Al3GeIrSnY3 in P-6, 119Sn Mössbauer parameters; r2SCAN meta-GGA; δ(Sn) relative to CaSnO3 or SnO2: 1.75 mm/s; tin quadrupole splitting Δ: 1.15 mm/s; V_zz(Sn): -13.8 ×10²¹ V/m²; electric field gradient asymmetry η at the tin nucleus: 0.00
Ac2Cl2Sn in P-3m1, 119Sn Mössbauer parameters; r²SCAN+rVV10; δ(Sn) relative to CaSnO3 or SnO2: 1.83 mm/s; tin quadrupole splitting Δ: 0.00 mm/s; V_zz(Sn): -0.038 ×10²¹ V/m²; electric field gradient asymmetry η at the tin nucleus: 0.00
Br6CsSnV in P312, 119Sn Mössbauer parameters; r²SCAN+rVV10; δ(Sn) relative to CaSnO3 or SnO2: 3.38 mm/s; tin quadrupole splitting Δ: -0.13 mm/s; V_zz(Sn): 1.56 ×10²¹ V/m²; electric field gradient asymmetry η at the tin nucleus: 0.00
CCaSnY2 in P4/mmm, 119Sn Mössbauer parameters; r2SCAN meta-GGA; δ(Sn) relative to CaSnO3 or SnO2: 1.68 mm/s; tin quadrupole splitting Δ: -0.40 mm/s; V_zz(Sn): 4.88 ×10²¹ V/m²; electric field gradient asymmetry η at the tin nucleus: 0.00
Si2Sn2Zr5 in Cmce, 119Sn Mössbauer parameters; r2SCAN meta-GGA; δ(Sn) relative to CaSnO3 or SnO2: 1.89 mm/s; tin quadrupole splitting Δ: -1.35 mm/s; V_zz(Sn): 15.9 ×10²¹ V/m²; electric field gradient asymmetry η at the tin nucleus: 0.40
P2RbS7Sn in C2, 119Sn Mössbauer parameters; r²SCAN+rVV10; δ(Sn) relative to CaSnO3 or SnO2: 2.72 mm/s; tin quadrupole splitting Δ: 0.27 mm/s; V_zz(Sn): -3.19 ×10²¹ V/m²; electric field gradient asymmetry η at the tin nucleus: 0.44
antiperovskite Mn3SnN in Pm-3m, 119Sn Mössbauer spectrum; r2SCAN meta-GGA; δ(Sn) relative to CaSnO3 or SnO2: 1.76 mm/s; tin quadrupole splitting Δ: -0.39 mm/s; V_zz(Sn): 4.65 ×10²¹ V/m²; electric field gradient asymmetry η at the tin nucleus: 0.00
B2S6SnSr in R-3, 119Sn Mössbauer parameters; r2SCAN meta-GGA; δ(Sn) relative to CaSnO3 or SnO2: 1.28 mm/s; tin quadrupole splitting Δ: -0.01 mm/s; V_zz(Sn): 0.074 ×10²¹ V/m²; electric field gradient asymmetry η at the tin nucleus: 0.00
As3SbSn2Zn2 in C2, 119Sn Mössbauer parameters; r²SCAN+rVV10; δ(Sn) relative to CaSnO3 or SnO2: 1.85 mm/s; tin quadrupole splitting Δ: 0.21 mm/s; V_zz(Sn): -2.50 ×10²¹ V/m²; electric field gradient asymmetry η at the tin nucleus: 0.29
BiF5Sn in Cm, 119Sn Mössbauer parameters; r2SCAN meta-GGA; δ(Sn) relative to CaSnO3 or SnO2: 3.89 mm/s; tin quadrupole splitting Δ: 0.76 mm/s; V_zz(Sn): -9.13 ×10²¹ V/m²; electric field gradient asymmetry η at the tin nucleus: 0.16
Ga4La2Pt3Sn in P-4m2, 119Sn Mössbauer parameters; r2SCAN meta-GGA; δ(Sn) relative to CaSnO3 or SnO2: 1.82 mm/s; tin quadrupole splitting Δ: 1.26 mm/s; V_zz(Sn): -15.2 ×10²¹ V/m²; electric field gradient asymmetry η at the tin nucleus: 0.00
Rh5Sn in Cmmm, 119Sn Mössbauer spectrum; r2SCAN meta-GGA; δ(Sn) relative to CaSnO3 or SnO2: 1.26 mm/s; tin quadrupole splitting Δ: -0.14 mm/s; V_zz(Sn): 1.58 ×10²¹ V/m²; electric field gradient asymmetry η at the tin nucleus: 0.63
Na5SnAs3 in P21/c, 119Sn Mössbauer spectrum; r2SCAN meta-GGA; δ(Sn) relative to CaSnO3 or SnO2: 1.69 mm/s; tin quadrupole splitting Δ: 0.57 mm/s; V_zz(Sn): -6.43 ×10²¹ V/m²; electric field gradient asymmetry η at the tin nucleus: 0.62
CuSe3SnY in P21/m, 119Sn Mössbauer parameters; r2SCAN meta-GGA; δ(Sn) relative to CaSnO3 or SnO2: 3.98 mm/s; tin quadrupole splitting Δ: -0.27 mm/s; V_zz(Sn): 2.90 ×10²¹ V/m²; electric field gradient asymmetry η at the tin nucleus: 0.91
AsBe2P3Sn2 in C2, 119Sn Mössbauer parameters; r2SCAN meta-GGA; δ(Sn) relative to CaSnO3 or SnO2: 1.67 mm/s; tin quadrupole splitting Δ: -0.13 mm/s; V_zz(Sn): 1.44 ×10²¹ V/m²; electric field gradient asymmetry η at the tin nucleus: 0.83
Bi2Sn2Se5 in P-3m1, 119Sn Mössbauer spectrum; r²SCAN+rVV10; δ(Sn) relative to CaSnO3 or SnO2: 3.72 mm/s; tin quadrupole splitting Δ: 0.01 mm/s; V_zz(Sn): -0.141 ×10²¹ V/m²; electric field gradient asymmetry η at the tin nucleus: 0.00
Sb2SnTi5 in I4/mcm, 119Sn Mössbauer parameters; r2SCAN meta-GGA; δ(Sn) relative to CaSnO3 or SnO2: 1.65 mm/s; tin quadrupole splitting Δ: -0.98 mm/s; V_zz(Sn): 11.8 ×10²¹ V/m²; electric field gradient asymmetry η at the tin nucleus: 0.00
Ag4Ca2Ga3Sn in P-4m2, 119Sn Mössbauer parameters; r2SCAN meta-GGA; δ(Sn) relative to CaSnO3 or SnO2: 2.03 mm/s; tin quadrupole splitting Δ: 0.91 mm/s; V_zz(Sn): -11.0 ×10²¹ V/m²; electric field gradient asymmetry η at the tin nucleus: 0.00
C10H18I2O4Sn in C2/c, 119Sn Mössbauer parameters; r²SCAN+rVV10; δ(Sn) relative to CaSnO3 or SnO2: 1.71 mm/s; tin quadrupole splitting Δ: 4.01 mm/s; V_zz(Sn): -48.4 ×10²¹ V/m²; electric field gradient asymmetry η at the tin nucleus: 0.03
CaGeO5Sn in C2/c, 119Sn Mössbauer parameters; r2SCAN meta-GGA; δ(Sn) relative to CaSnO3 or SnO2: 0.05 mm/s; tin quadrupole splitting Δ: 1.31 mm/s; V_zz(Sn): -15.7 ×10²¹ V/m²; electric field gradient asymmetry η at the tin nucleus: 0.21
Mg2NiSn2 in I41/amd, 119Sn Mössbauer spectrum; r2SCAN meta-GGA; δ(Sn) relative to CaSnO3 or SnO2: 2.13 mm/s; tin quadrupole splitting Δ: 1.49 mm/s; V_zz(Sn): -17.9 ×10²¹ V/m²; electric field gradient asymmetry η at the tin nucleus: 0.13
Au2CaSn in Fm-3m, 119Sn Mössbauer parameters; r2SCAN meta-GGA; δ(Sn) relative to CaSnO3 or SnO2: 2.25 mm/s; tin quadrupole splitting Δ: 0.00 mm/s
Hf3N2Sn in P63/mmc, 119Sn Mössbauer parameters; r2SCAN meta-GGA; δ(Sn) relative to CaSnO3 or SnO2: 1.95 mm/s; tin quadrupole splitting Δ: 2.10 mm/s; V_zz(Sn): -25.4 ×10²¹ V/m²; electric field gradient asymmetry η at the tin nucleus: 0.00
Ca6Mg5Sn in Cmmm, 119Sn Mössbauer parameters; r2SCAN meta-GGA; δ(Sn) relative to CaSnO3 or SnO2: 2.02 mm/s; tin quadrupole splitting Δ: 0.22 mm/s; V_zz(Sn): -2.64 ×10²¹ V/m²; electric field gradient asymmetry η at the tin nucleus: 0.09